DFT results

| Crystal | System | Functional | Remark | Result |
|---|---|---|---|---|
| SiF4 adsorption complex on an isolated two-dimensional WS2 single layer | non-dissociative adsorption, θ = 0.72 nm⁻² | r2SCAN+rVV10 | - | deformation energy of the surface 0.00 eV; deformation energy of the adsorbate 0.00 eV; interaction energy of the deformed adsorbate and surface -0.25 eV; nonlocal dispersion term of the adsorption energy -0.18 eV; zero-point energy change on adsorption 0.01 eV; highest harmonic wavenumber of the adsorbate 1018 cm-1 |
| rearranged form of amorphous SiO2 with F | one impact of a neutral 50 eV Ar atom, incident at 30° from the normal, on a line that passes 1.24 Å from O 2.6 Å below the top and 1.90 Å from Si 4.0 Å below the top, slab at 0 K, depths below the host's highest atom, negative above it | r2SCAN molecular dynamics | one trajectory, not a mean; a learned potential made the glass | distance from the projectile to its nearest atom (at 26.2 fs) 1.82 Å; distance from the projectile to its nearest atom (at 29.8 fs) 1.69 Å; distance from the projectile to its nearest atom (at 45 fs) 2.53 Å; distance from the projectile to its nearest atom (at 65.4 fs) 2.00 Å; distance from the projectile to its nearest atom (at 94.7 fs) 2.54 Å; distance from the projectile to its nearest atom (at 117.7 fs) 3.42 Å |